DFT results

Q: What does LAK on r²SCAN geometries give for an O atom (bonded to 2 In and 2 Zn; 2.81 Å from the defect) at interstitial H (charge +1; as a hydroxyl; nearest metals Zn at 2.2 Å, Zn at 2.4 Å, Zn at 2.7 Å, In at 2.7 Å and In at 2.9 Å) in amorphous InGaZnO4 (remark: such values missed their lab check; a learned potential made the glass)?
A: The ¹⁷O quadrupolar coupling constant C_Q is -2.32 MHz.